Calculated properties

gaseous TeO2Cl2, name: dichlorodioxotellurium / ωB97X-D3(BJ) / Te–O interatomic distance (central atom to ligand): 1.761 Å / Te–Cl interatomic distance (central atom to ligand): 2.275 Å / Cl–Te–Cl angle: 98 ° / Cl–Te–O angle: 108 ° / O–Te–O angle: 124 °
gaseous Te(OSiMe3)2 / PBE0-D3(BJ) / Te-L bond length (L bound through O): 1.937 Å / intrinsic atomic orbital charge on the central Te: 0.86 e / Q_Bader of the central Te: 1.15 e
gaseous TeO2Br2, name: dibromodioxotellurium / ωB97X-D3(BJ) / Te–O interatomic distance (central atom to ligand): 1.764 Å / Te–Br interatomic distance (central atom to ligand): 2.431 Å / Br–Te–Br angle: 100 ° / Br–Te–O angle: 108 ° / O–Te–O angle: 123 °